Simulation summary

[DFT-HSE06] a Si dangling bond (backed by two Si and one O) near the interface of HfO2/SiO2 on Si(001), 0.5 Å into the Si from interface 4, the lower (001) face of Si against SiO2, total charge 0, reaction: Si-H + H′2 → Si-H′ + HH′ (remark: one path at one site in one model; the reactants have a lower arrangement; this method missed its lab check): IS energy vs. isolated neutral passivated site + H2(g) = 0.52 eV
[DFT-HSE06] an N dangling bond (backed by three Ga) near the interface of Al2O3 on GaN(0001), 1.1 Å into the GaN from interface 2, the N face, (000-1), of GaN against Al2O3, total charge 0, reaction: N-H + H′2 → N-H′ + HH′ (remark: one path at one site in one model; not checked against measurements): IS energy vs. isolated neutral passivated site + H2(g) = 1.00 eV, transition-state energy relative to the isolated neutral passivated site and gas-phase H2 = 2.87 eV, ΔE of the final state (reference: passivated site alone at q = 0 and free H2) = 1.00 eV
[DFT-HSE06] N dangling bond (backed by two Si and one Ga) near the interface of Si3N4 on the polar faces of GaN, 1.3 Å into the amorphous Si3N4 from interface 1, the Ga face, (0001), of GaN against Si3N4, total charge 0, reaction: N-H + H′2 → N-H′ + HH′ (remark: one path at one site in one model; an end point may not be fully relaxed; not checked against measurements): IS energy vs. isolated neutral passivated site + H2(g) = 1.24 eV
[HISS] N dangling bond (backed by two Al and one Ga) near the interface of Si3N4 on the polar faces of Al0.25Ga0.75N, 0.8 Å into the Al0.25Ga0.75N from interface 2, the N face, (000-1), of Al0.25Ga0.75N against Si3N4, total charge 0, reaction: N-H + H′2 → N-H′ + HH′ (remark: one path at one site in one model; an end point may not be fully relaxed; not checked against measurements): IS energy vs. isolated neutral passivated site + H2(g) = 0.33 eV
[DFT-r2SCAN] a C dangling bond (backed by three Si) near the interface of SiO2 on the polar faces of 4H-SiC, 0.8 Å into the 4H-SiC from interface 2, the C face, (000-1), of 4H-SiC against SiO2, total charge 0, reaction: C-H + H′2 → C-H′ + HH′ (remark: one path at one site in one model; the same calculation in HSE06 missed its lab check): IS energy vs. isolated neutral passivated site + H2(g) = 0.01 eV, transition-state energy relative to the isolated neutral passivated site and gas-phase H2 = 3.40 eV, ΔE of the final state (reference: passivated site alone at q = 0 and free H2) = 0.08 eV
[DFT-r2SCAN] a Ge dangling bond (backed by two Ge and one O) near the interface of GeO2 on Ge(001), 0.9 Å into the Ge from interface 1, total charge 0, reaction: Ge-H + H′2 → Ge-H′ + HH′ (remark: one path at one site in one model; an end point may not be fully relaxed; not checked against measurements): IS energy vs. isolated neutral passivated site + H2(g) = 0.36 eV
[DFT-HSE06] interface between Si4O5N2 and Si(001), Si dangling bond (backed by three Si, a model of the Pb1 centre) near the interface, 1.0 Å into the Si from interface 2, total charge 0, reaction: Si-H + H′2 → Si-H′ + HH′ (remark: one path at one site in one model; this method missed its lab check): IS energy vs. isolated neutral passivated site + H2(g) = 0.50 eV, transition-state energy relative to the isolated neutral passivated site and gas-phase H2 = 3.79 eV, ΔE of the final state (reference: passivated site alone at q = 0 and free H2) = 0.50 eV
[DFT-r2SCAN] a Si dangling bond (backed by two N and one O) near the interface of Si2N2O on Si(001), 3.5 Å into the amorphous Si2N2O from interface 1, total charge 0, reaction: Si-H + H′2 → Si-H′ + HH′ (remark: one path at one site in one model; not checked against measurements): IS energy vs. isolated neutral passivated site + H2(g) = 0.80 eV, transition-state energy relative to the isolated neutral passivated site and gas-phase H2 = 2.73 eV, ΔE of the final state (reference: passivated site alone at q = 0 and free H2) = 0.18 eV
[r2SCAN+rVV10] SiO2 on Si0.75Ge0.25(001) strained to Si, Si dangling bond (backed by two Si and one Ge, a centre of the Pb family) near the interface, 0.9 Å into the Si0.75Ge0.25 from interface 1, total charge 0, reaction: Si-H + H′2 → Si-H′ + HH′ (remark: one path at one site in one model; the same calculation in HSE06 missed its lab check): IS energy vs. isolated neutral passivated site + H2(g) = -0.02 eV, transition-state energy relative to the isolated neutral passivated site and gas-phase H2 = 2.47 eV, ΔE of the final state (reference: passivated site alone at q = 0 and free H2) = 0.07 eV
[r2SCAN+rVV10] Si2=N• dangling bond near the Si3N4/Si(001) interface, 3.3 Å into the amorphous Si3N4 from interface 1, total charge 0, reaction: N-H + H′2 → N-H′ + HH′ (remark: one path at one site in one model; not checked against measurements): IS energy vs. isolated neutral passivated site + H2(g) = 0.38 eV, transition-state energy relative to the isolated neutral passivated site and gas-phase H2 = 3.27 eV, ΔE of the final state (reference: passivated site alone at q = 0 and free H2) = 0.07 eV